Calculations on Ti3TaAl8 (Imm2) (+1% biaxial strain in the (010) plane) with vdW-DF-C09 yield a density of states within about 0.4 eV of the Fermi level of 0.475 states/eV per atom. With r2SCAN meta-GGA, we obtain for Al$_{8}$Cu$_{3}$Ir (C2, No. 5) a density of states within about 0.4 eV of the Fermi level of 0.322 states/eV per atom. With DFT (PBEsol), we obtain for CrMoSb$_{4}$ (P2/m, No. 10) a density of states within about 0.4 eV of the Fermi level of 0.804 states/eV per atom and a largest spin moment on one atom of 2.564 μB. With SCAN, we obtain for MoW$_{2}$NbS$_{8}$ (Pmm2, No. 25) (+2% biaxial strain in the (010) plane) a density of states within about 0.4 eV of the Fermi level of 0.210 states/eV per atom. Calculations on VWO$_{4}$ (P2$_{1}$/c, No. 14) (spins ferromagnetic) with LDA+U yield a density of states within about 0.4 eV of the Fermi level of 0.393 states/eV per atom, a spin polarisation near the Fermi level of -4.21 % and a largest spin moment on one atom of 1.929 μB. With r2SCAN meta-GGA, we obtain for ordered Ni$_{2}$Ge$_{0.75}$Si$_{0.25}$ (Pmm2, No. 25) (+1.5% uniaxial strain along [010]) a density of states within about 0.4 eV of the Fermi level of 0.533 states/eV per atom, an energy relative to the unstrained cell of 1.972 meV/atom and a uniaxial stress, positive in tension of 3.690 GPa. Calculations on YLaB$_{6}$C$_{6}$ (R3m, No. 160) (+2% biaxial strain in the (0001) plane) with DFT (PBEsol) yield a density of states within about 0.4 eV of the Fermi level of 0.202 states/eV per atom, an energy relative to the unstrained cell of 2.659 meV/atom and a mean in-plane stress, positive in tension of 2.084 GPa. Calculations on klockmannite copper monoselenide with SCAN yield a density of states within about 0.4 eV of the Fermi level of 0.329 states/eV per atom. With DFT-LDA, we obtain for Pt2SSe3 (P3m1) a density of states within about 0.4 eV of the Fermi level of 0.237 states/eV per atom. Calculations on Ni$_{5}$Co$_{6}$Rh (P3m1, No. 156) with DFT-LDA yield a density of states within about 0.4 eV of the Fermi level of 1.264 states/eV per atom, a spin polarisation near the Fermi level of -51.16 % and a largest spin moment on one atom of 1.613 μB. With r2SCAN meta-GGA, we obtain for WTi$_{3}$Zr$_{3}$N$_{7}$ (Cm, No. 8) a density of states within about 0.4 eV of the Fermi level of 0.433 states/eV per atom. With DFT (PBEsol), we obtain for Ni$_{2}$Co$_{2}$RuSi$_{10}$ (R$\bar{3}$m, No. 166) (-2% biaxial strain in the (0001) plane) a density of states within about 0.4 eV of the Fermi level of 0.243 states/eV per atom, an energy relative to the unstrained cell of 11.93 meV/atom and a mean in-plane stress, positive in tension of -7.366 GPa. With DFT (PBEsol), we obtain for NiIrCoRuSi$_{8}$ (Pmm2, No. 25) a density of states within about 0.4 eV of the Fermi level of 0.357 states/eV per atom. With DFT (PBEsol), we obtain for PbSi$_{5}$C$_{3}$Ge$_{3}$ (P3m1, No. 156) a density of states within about 0.4 eV of the Fermi level of 0.282 states/eV per atom. With vdW-DF-C09, we obtain for Ti8Si7Ge (P2/m) (+2.4% uniaxial strain along [100], other dimensions held) a density of states within about 0.4 eV of the Fermi level of 0.633 states/eV per atom. With DFT (PBE), we obtain for Ni4GeSi (Pmmn) a density of states within about 0.4 eV of the Fermi level of 0.545 states/eV per atom. Calculations on ordered W$_{0.5}$Mo$_{0.5}$SeTe (P2$_{1}$/m, No. 11) (+0.8% biaxial strain in the (001) plane) with DFT (PBE) yield a density of states within about 0.4 eV of the Fermi level of 0.315 states/eV per atom. With PBE+D3(BJ), we obtain for ordered SnS$_{0.5}$Se$_{0.75}$Te$_{0.75}$ (P3m1, No. 156) (on the lattice of Pt4S2Se3Te3) (remark: doubtful: it relaxed to a cell whose proportions differ from the given one's by over 8%) a density of states within about 0.4 eV of the Fermi level of 0.347 states/eV per atom. With DFT-LDA, we obtain for Mo$_{2}$WNbS$_{8}$ (Pmm2, No. 25) (+3% shear strain between [100] and [001]) a density of states within about 0.4 eV of the Fermi level of 0.294 states/eV per atom. Calculations on Ag$_{7}$InO$_{4}$ (C2/m, No. 12) with DFT (PBE) yield a density of states within about 0.4 eV of the Fermi level of 0.080 states/eV per atom. Calculations on TlW$_{3}$O$_{9}$ (P6mm, No. 183) (-2.4% biaxial strain in the (10-10) plane) with DFT (PBE) yield a density of states within about 0.4 eV of the Fermi level of 0.142 states/eV per atom and a mean in-plane stress, positive in tension of -12.17 GPa. With optB88-vdW, we obtain for Ni$_{12}$PdFe$_{2}$Mn (R$\bar{3}$m, No. 166) a density of states within about 0.4 eV of the Fermi level of 1.088 states/eV per atom, a spin polarisation near the Fermi level of -40.52 % and a largest spin moment on one atom of 3.024 μB. With DFT (PBE), we obtain for bcc bismuth a density of states within about 0.4 eV of the Fermi level of 0.679 states/eV per atom, a Drude plasma energy (mean over directions) of 10.02 eV, a resistivity times mean free path, ρλ (mean over directions) of 6.654 10⁻¹⁶ Ω m² and an energy relative to the R-3m structure of 129.7 meV/atom. With WC, we obtain for Ag2Au7Sn2Bi (P3m1) a density of states within about 0.4 eV of the Fermi level of 0.276 states/eV per atom.